DFT results

Calculations on a single oxygen vacancy with 2 extra F near the amorphous SiO<sub>2</sub>/amorphous InGaZnO<sub>4</sub> heterointerface (model 2) (a-SiO<sub>2</sub> side of interface 1, d = 5.7 Å) with HISS (remark: one site in one model; shallow levels aren't counted) yield a most stable charge state over the full E<sub>F</sub> range of the a-InGaZnO<sub>4</sub> bandgap of 0.00 e.